First-principles data

r2SCAN+rVV10 run on GeSe2 (amorphous), one NH3 molecule, most stable location in one simulation box, center-to-nearest-atom distance in undisturbed glass: 2.79 Å, shortest contact: N···Ge 1.99 Å (remark: not checked against measurements; a learned potential made the glass; bonds of the glass change) finished: ΔE_sol (free gas → dissolved state, negative if exothermic) = -1.08 eV, ΔZPE of dissolution = 0.12 eV
r2SCAN run on ZrHfO4 (space group Pc), Sr_Hf-N_O complex, ferroelectric orthorhombic phase with alternating (001) planes of Hf and Zr, q = -1, at the O site neighboring 2 Hf at 2.12–2.24 Å and 2 Zr at 2.15–2.26 Å (remark: such values missed their lab check) finished: initial-state O 1s core-level shift (CLS, binding-energy scale) from pristine bulk for one atom in the shell 3.0 Å from the defect center, higher in value of the shell's 2 site classes = -0.21 eV, oxygen 1s initial-state core-level shift (CLS) in binding energy with respect to the pristine crystal, for the one atom with the lower value among 2 inequivalent types 3.2 Å from the center of the defect = -0.66 eV, initial-state O 1s core-level shift (CLS, binding-energy scale) from pristine bulk for one atom in the shell 3.2 Å from the defect center, higher in value of the shell's 2 site classes = -0.29 eV, defect-induced change in the 1s binding energy of one oxygen atom 3.3 Å from the center of the defect (initial-state model, relative to the perfect crystal) = -0.13 eV, defect-induced change in the 1s binding energy of one oxygen atom 3.7 Å from the center of the defect (initial-state model, relative to the perfect crystal) = -0.49 eV
r2SCAN+rVV10 run on Ga on B's site beside an adatom of H in free-standing monolayer h-BN (remark: depends on the cell's size; not checked against measurements) finished: formation energy when neutral (from solid Ga, H2 gas and α-B) = 4.61 eV
PBEsol run on P substituting for Al at the coincidence interface of Al-terminated θ-CuAl2(001) with Ti(0001), A = 1.08 nm² per solute, coincidence lattice of 3:15 surface meshes, azimuthal rotation 15°, Ti strained by 0.1% and -3.6% (remark: not checked against measurements; an idealized interface, with no sites tried inside the Ti; the partner has distorted; may depend strongly on the coverage; the interface was relaxed in a higher electronic state; the solute relaxes over 1 Å off that site) finished: energy change on moving the solute from a substitutional site in bulk CuAl2 to the most stable segregation site = -1.38 eV